First-principles data

At the r²SCAN on r²SCAN+rVV10 geometries level, a surface Mo atom (bonded to 10 Mo, and to S of the adsorbate; level with the adsorbate-free surface's top heavy atom; one of 2 alike) beside the adsorbed product of the step EtSH → SEt* + H* (EtSH dissociates at a bond to H) on Mo(110) (clean surface) (0.89 nm⁻² coverage) (remark: the product may have lower forms) shows a Bader effective charge of molybdenum in the ground state of 0.13 e and a Bader charge on Mo in the core-hole state, including the charge of the hole of -0.32 e.